First-principles data

Hf4CoSi (I422) was studied in HSE06, where its computed band-gap energy equals 0.00 eV.
Within HSE06, Ir2Au (Fd-3m) is found to have a computed band-gap energy of 0.00 eV.
Within HSE06, CuNbO3 (C2/m) ((100)-plane biaxial strain: -1.5%) is found to have a computed band-gap energy of 2.36 eV. In the lab, unstrained CuNbO3 (C2/m) shows a band gap of 2.0 eV (approximate value).
Within r2SCAN+D3(BJ), ordered Al0.5Ga0.5Se (Cm) (at the lattice parameters of AlGaTe2) is found to have a computed band-gap energy of 1.44 eV.
Within v2-sregTM, ordered Sn0.5Ge0.5O2 (Pnc2) is found to have a computed band-gap energy of 1.84 eV.
Within HSE06, BaSr2Ga4O9 (R32) is found to have a computed band-gap energy of 3.97 eV.
NSe2O (P-1) (at 1 GPa) was studied in HSE06+D3(BJ), where its computed band-gap energy equals 1.49 eV.
Ta2NbVN4 (P4mm) was studied in HSE06 (remark: not the ground state; doubtful), where its computed band-gap energy equals 0.00 eV.
Within PBEsol, RbKAgSb (Ama2) is found to have a computed band-gap energy of 1.16 eV.
Within HISS, YTi2Al6 (P6/mmm) (at the lattice parameters of YSc2Al6) is found to have a computed band-gap energy of 0.00 eV.
Within HISS+SOC, ordered PbGeS1.5Se0.5 (R-3m) (at the lattice parameters of Pb2Sn2S3Se) is found to have a computed band-gap energy of 0.77 eV.
Within PBEsol, ScGe2TaO8 (I-4m2) is found to have a computed band-gap energy of 3.85 eV.
BaCd2 (Fd-3m) (at the lattice parameters of BaIn2) was studied in HSE06, where its computed band-gap energy equals 0.00 eV.
Within PBEsol, Ba2Bi2O2S3 (C2/m) is found to have a computed band-gap energy of 1.51 eV.
Within rev-vdW-DF2, Al2B (P6_3/mmc) is found to have a computed band-gap energy of 0.00 eV.
Within HSE06, Ti7AlN2 (Fm-3m) is found to have a computed band-gap energy of 0.00 eV.